| crystal | symmetry | functional | remark | formation energy from the elements [eV per atom] | expt. |
|---|---|---|---|---|---|
| zirconium molybdenum gallium carbide (ZrMo3Ga2C2) | P3m1 | SevenNet-l3i5 (machine-learned potential) | - | -0.31 | - |
| ordered CaGa1.5Al0.5 | Cm | GGA-PBEsol | - | -0.49 | - |
| SiPtO4 | I41md | GGA-PBEsol | - | -1.62 | - |
| BiSbS2F2 | Pmn2_1 | DFT-LDA | - | -1.28 | - |
| yttrium platinum phosphide (YPt3P) | P4mm | mBEEF | - | -1.13 | - |
| aluminum oxide (Al2O3) | R3m | LAK | - | -3.24 | Al2O3 (α, R-3c): formation enthalpy -1675 kJ/mol (298 K) |
| intermetallic Pd2NiSn | Fm-3m | SevenNet-0 (machine-learned potential) | - | -0.33 | - |
| Bi2Te3 | Pnma | DFT-LDA | - | -0.14 | Bi2Te3 (R-3m): formation enthalpy -77.4 kJ/mol (298 K) |
| CaSnC4N4S4 | C2 | SCAN | doubtful: it includes the strain energy of another functional's geometry | -0.23 | - |
| C15 LaCo2 | Fd-3m | r2SCAN+rVV10 | - | 0.08 | - |
| magnesium platinum palladium germanide (MgPtPdGe) | Pmmm | optB88-vdW | doubtful: it includes the strain energy of another functional's geometry | -0.44 | - |
| intermetallic V3CrW2 | Amm2 | r²SCAN | doubtful: the reference from which the result counts may be unsound | -0.01 | - |
| copper gallium aluminum sulfide (Cu2GaAlS4) | I-4 | r²SCAN | - | -0.86 | - |
| potassium silver yttrium chloride (KAg2YCl6) | R-3 | r²SCAN | - | -1.77 | - |
| ZnHg4STe4 | Imm2 | PET-MAD-S 1.6 (machine-learned potential) | - | -0.29 | - |
| intermetallic La3ZnIn2 | P4/mmm | GGA-PBEsol | - | -0.44 | - |